First-principles data

We ran r²SCAN on Fe2Co13 (P-1) and found that its magnetic moment per atom is 1.95 μ_B/atom.
When CuSbSe (Pnma) is calculated with vdW-DF-cx, the magnetic moment per atom is 0.00 μ_B/atom.
When CoNiSi4 (P4/mmm) is calculated with r²SCAN, the magnetic moment per atom is 0.00 μ_B/atom.
We ran GGA-PBEsol on Y2O2(O2) (C2/m) and found that its magnetic moment per atom is 0.00 μ_B/atom.
When Zn₂GeS₄ (I-42m) is calculated with HSE, the magnetic moment per atom is 0.00 μ_B/atom.
We ran r2SCAN+rVV10 on cubic CaRbF₃ and found that its magnetic moment per atom is 0.00 μ_B/atom.
When Pd₃YS₄ (Pm-3n) is calculated with r²SCAN, the magnetic moment per atom is 0.00 μ_B/atom.
When PtRb₂As₂ (Cmcm) is calculated with r²SCAN, the magnetic moment per atom is 0.00 μ_B/atom.
When Be₄KP₃ (P4/mmm) is calculated with LAK, the magnetic moment per atom is 0.00 μ_B/atom.
We ran r²SCAN on Co₂Fe₈Si (C2/m) and found that its magnetic moment per atom is 2.21 μ_B/atom.
When SnCrCuTe₄ (Imma) is calculated with r²SCAN, the magnetic moment per atom is 0.00 μ_B/atom.
When β-K2SO4-type Cs₂SeO₄ is calculated with r²SCAN, the magnetic moment per atom is 0.00 μ_B/atom.